Simulation summary

orthorhombic Ca(VO)2(PO4)2 (space group Fdd2); HSE06; formation energy -2.66 eV per atom
tetragonal Zr4Si3Sb5 (space group P-4m2); r²SCAN; formation energy -0.62 eV per atom